DD-PBE0 on HSE06 geometries gives the C_Si–V_Si pair in diamond cubic Si in Fd-3m, No. 227 (charge -1, spin 1/2, about Cs symmetry, nucleus: Si with 3 Si at 2.37 to 2.49 Å, 3.66 Å from the atom with the most spin, mean of 2 alike) a net spin on the atom (in its Voronoi cell) of 0.027 electrons.